In2Ga3AlAs6 [Cm], +1.5% biaxial strain in the (001) plane by r2SCAN -> theoretical band gap 0.5 eV
In2O2ClBr [Pmm2] by r²SCAN+rVV10 -> theoretical band gap 2.6 eV
NbO2 [C2/m], +2.4% biaxial strain in the (100) plane by PBEsol -> theoretical band gap 0.0 eV; vs experimental value: unstrained NbO2 (I41/a): band gap = 0.88 eV
ZB indium phosphide by HSE06 -> theoretical band gap 1.2 eV; vs experimental value: band gap = 1.34 eV (zincblende, 300 K, direct)
GeSi5N8 [Pm] by PBE0@PBE -> theoretical band gap 6.2 eV
GaAlN2 [P3m1], -1.6% biaxial strain in the (0001) plane by HSE06@PBE -> theoretical band gap 4.1 eV
InGa3N2As2 [Pm], +2.25% biaxial strain in the (001) plane, other dimensions held by WC -> theoretical band gap 0.0 eV
Ti3VAl2C2 [P3m1], +1% biaxial strain in the (0001) plane by TPSS -> theoretical band gap 0.0 eV
WNbS3Te [P-6m2] by optB88-vdW -> theoretical band gap 0.0 eV
GdAg3B [Pm-3m] by revPBE -> theoretical band gap 0.0 eV
C49-titanium disilicide, -3% uniaxial strain along [010] by SCAN -> theoretical band gap 0.0 eV; vs experimental value: unstrained TiSi2 (C49, Cmcm): band gap = 0 eV (metallic, no gap)
CsRbClI [P4mm], -2.4% biaxial strain in the (001) plane by PBE0@PBE -> theoretical band gap 5.9 eV